compound	space group	method	volume [Å³ per atom]
Ag2Sc2NpSe6	C2/m	r²SCAN+rVV10	24.4
CsTl6Bi2	P4/mmm	r²SCAN+rVV10	34.5
Mg2ZnGa3	Cm	r2SCAN meta-GGA	18.2
YSc4Ir5	P4/mmm	r2SCAN meta-GGA	17.2